single molybdenum adatom on the (0001) surface of ruthenium with quarter-monolayer oxygen coverage | PBEsol (remark: not checked against measurements; the adatom is metastable, as it's lower once it enters or rearranges the surface; it may sink or react before it hops; the added element's arrangement is assumed) | hopping diffusion barrier in the easiest direction 1.150 eV
a single Ir adatom on Cu(100) | r²SCAN+rVV10 (remark: this method missed its lab check on barriers) | hopping diffusion barrier in the easiest direction 1.122 eV | barrier for exchange with a surface atom 0.699 eV